HSE06 hybrid DFT predicts that Pt on Mg's site in MgO in Fm-3m (charge 0, spin 1, about Oh symmetry, nucleus: Mg with 6 O at 2.10 to 2.12 Å, 2.99 Å from the atom with the most spin, mean of 12 alike) (remark: the isotropic part lacks core polarization) has an A_iso(²⁵Mg) of 0.38 MHz and an anisotropic ²⁵Mg hyperfine coupling constant b (A∥ = a + 2b) of -0.12 MHz.
PBEsol on HSE06 geometries predicts that a magnesium–vacancy defect pair (Mg(B)–V(N)) in boron nitride (BN) in No. 216 (charge -1, spin 1/2, about Cs symmetry, nucleus: Mg with 3 N at 1.93 to 1.95 Å, part of the defect, 2.28 Å from the atom with the most spin) (remark: the isotropic part lacks core polarization) has an A_iso(²⁵Mg) of -1.50 MHz and an anisotropic ²⁵Mg hyperfine coupling constant b (A∥ = a + 2b) of -2.82 MHz.
HSE06 hybrid DFT gives a magnesium–carbon defect pair (Mg(Si)–C(i)) in 4H-silicon carbide (4H polytype, charge +1, spin 1/2, on the quasi-cubic site of Si, about Cs symmetry, nucleus: Mg with 5 C at 1.89 to 2.11 Å and 3 Si at 2.32 to 2.55 Å, part of the defect, 1.91 Å from the atom with the most spin) (remark: the isotropic part lacks core polarization) an A_iso(²⁵Mg) of -3.21 MHz and an anisotropic ²⁵Mg hyperfine coupling constant b (A∥ = a + 2b) of -1.62 MHz.
r2SCAN on HSE06 geometries gives a carbon–magnesium defect pair (C(O)–Mg(Hf)) in HZO (HfZrO4) in No. 7 (polar orthorhombic phase, Hf and Zr in alternate (001) planes, charge -1, spin 1/2, on the O site with 2 Hf and 1 Zr at a mean 2.11 Å, about C1 symmetry, nucleus: Mg with 6 O at 1.96 to 2.44 Å and 1 C at 2.33 Å, part of the defect, 2.33 Å from the atom with the most spin) (remark: the isotropic part lacks core polarization) an A_iso(²⁵Mg) of 2.29 MHz and an anisotropic ²⁵Mg hyperfine coupling constant b (A∥ = a + 2b) of -0.46 MHz.
HSE06 hybrid DFT predicts that a magnesium–vacancy defect pair (Mg(Al)–V(Al)) in θ-alumina (charge -1, spin 3/2, on the Al site with 4 O at a mean 1.77 Å and the Al site with 6 O at a mean 1.93 Å, about Cs symmetry, nucleus: Mg with 6 O at 1.99 to 2.15 Å, part of the defect, 3.56 Å from the atom with the most spin) (remark: the ground state is unsure; the isotropic part lacks core polarization) has an A_iso(²⁵Mg) of 0.28 MHz and an anisotropic ²⁵Mg hyperfine coupling constant b (A∥ = a + 2b) of -0.06 MHz.
PBEsol on HSE06 geometries predicts that a carbon–magnesium defect pair (C(O)–Mg(Zr)) in monoclinic zirconia (charge -1, spin 1/2, on the O site with 3 Zr at a mean 2.09 Å, about C1 symmetry, nucleus: Mg with 6 O at 2.03 to 2.43 Å and 1 C at 2.50 Å, part of the defect, 2.5 Å from the atom with the most spin) (remark: this charge is never the stable one; the isotropic part lacks core polarization) has an A_iso(²⁵Mg) of 0.46 MHz and an anisotropic ²⁵Mg hyperfine coupling constant b (A∥ = a + 2b) of -0.12 MHz.
HSE06 hybrid DFT predicts that a magnesium–magnesium defect pair (Mg(Si)–Mg(Si)) in low quartz (silica) (charge -1, spin 1/2, about C1 symmetry, nucleus: Mg with 4 O at 1.83 to 2.25 Å, part of the defect, 2.25 Å from the atom with the most spin) (remark: the isotropic part lacks core polarization) has an A_iso(²⁵Mg) of 1.57 MHz and an anisotropic ²⁵Mg hyperfine coupling constant b (A∥ = a + 2b) of -0.27 MHz.
HSE06 hybrid DFT predicts that Mg on C's site next to N on C's site in C in Fd-3m (charge 0, spin 1/2, about Cs symmetry, nucleus: Mg with 1 N at 1.80 Å and 11 C at 1.84 to 2.57 Å, part of the defect, 1.87 Å from the atom with the most spin) (remark: the isotropic part lacks core polarization) has an A_iso(²⁵Mg) of 11.8 MHz and an anisotropic ²⁵Mg hyperfine coupling constant b (A∥ = a + 2b) of -7.43 MHz.
DD-PBE0 on HSE06 geometries predicts that a magnesium–zinc defect pair (Mg(Ga)–Zn(Ga)) in 3C-gallium phosphide (charge -1, spin 1/2, about Cs symmetry, nucleus: Mg with 4 P at 2.45 to 2.52 Å, part of the defect, 2.52 Å from the atom with the most spin) (remark: probably depends on the cell's size; the isotropic part lacks core polarization) has an A_iso(²⁵Mg) of 1.40 MHz and an anisotropic ²⁵Mg hyperfine coupling constant b (A∥ = a + 2b) of -1.08 MHz.
r2SCAN on HSE06 geometries predicts that a hafnium–magnesium defect pair (Hf(Si)–Mg(Si)) in beta-silicon nitride in No. 176 (charge -1, spin 1/2, about Cs symmetry, nucleus: Mg with 4 N at 1.90 to 2.01 Å, part of the defect, 2.01 Å from the atom with the most spin) (remark: the isotropic part lacks core polarization) has an A_iso(²⁵Mg) of 2.60 MHz and an anisotropic ²⁵Mg hyperfine coupling constant b (A∥ = a + 2b) of -0.15 MHz.
PBEsol on HSE06 geometries predicts that a magnesium–zirconium defect pair (Mg(Al)–Zr(Al)) in wurtzite aluminum nitride (charge -1, spin 1/2, about Cs symmetry, nucleus: Mg with 4 N at 2.00 to 2.07 Å, part of the defect, 2.94 Å from the atom with the most spin) (remark: the isotropic part lacks core polarization) has an A_iso(²⁵Mg) of -0.02 MHz and an anisotropic ²⁵Mg hyperfine coupling constant b (A∥ = a + 2b) of 0.19 MHz.
DD-PBE0 on HSE06 geometries predicts that an aluminum–magnesium defect pair (Al(In)–Mg(In)) in cubic indium oxide (charge 0, spin 1/2, on the In site with 6 O at a mean 2.18 Å and the In site with 6 O at a mean 2.19 Å, about C1 symmetry, nucleus: Mg with 5 O at 2.01 to 2.28 Å, part of the defect, 2.6 Å from the atom with the most spin) (remark: a lower, rearranged state exists; the isotropic part lacks core polarization) has an A_iso(²⁵Mg) of 3.66 MHz and an anisotropic ²⁵Mg hyperfine coupling constant b (A∥ = a + 2b) of -0.16 MHz.